Calculated properties

RbKAgP in Amm2
functional: HSE06
computed largest Eg near the Fermi energy: 1.743 eV
computed energy gap between occupied and unoccupied states: 1.743 eV

ordered PbS0.25Se0.75 in P21/m, monoclinic
functional: r2SCAN0
computed largest Eg near the Fermi energy: 1.592 eV
computed energy gap between occupied and unoccupied states: 1.592 eV

Ti3S(110) in Cmcm, orthorhombic, film thickness 9.4 Å
functional: LDA
work function φ: 3.55 eV

Al2Ga2NP3 in Pm, monoclinic, Si(Al) center (site 1 of 4), site fraction 1/8
functional: PET-OMAD-S+D3(BJ) (machine-learned potential)
substitutional energy: -0.04 eV

SnSrO3 in C2221, orthorhombic, Cl(O) center (site 1 of 4), site fraction 1/24
functional: r2SCAN+D3(BJ)
computed largest Eg near the Fermi energy: 2.252 eV
computed energy gap between occupied and unoccupied states: 0.000 eV
measured: undoped SnSrO3 (orthorhombic perovskite, Pnma): band gap = 4.27 eV (indirect)

TiScN(100) in Pnma, orthorhombic, film thickness 10.6 Å
functional: r2SCAN
remark: doubtful: the cells may differ in a second way, such as a distortion that only some of them made, so their differences needn't come from the stated change
E_surf: 1.81 J/m^2

AlAgAu4Mg2 in R-3m, rhombohedral, neutral Mg(Al) center, 32-atom simulation cell
functional: PBEsol
DOS near EF (about ±0.4 eV): 0.256 states/eV per atom

Ni2Pt2Co3Fe3 in Pm, monoclinic, Pd(Pt) center (14-fold site), site fraction 1/6
functional: PBEsol
a: 6.383 angstrom
b: 2.725 angstrom
c: 6.766 angstrom
average bond length at the dopant site (14 nearest neighbors): 2.717 angstrom
volumetric strain based on volume per atom: -0.116 %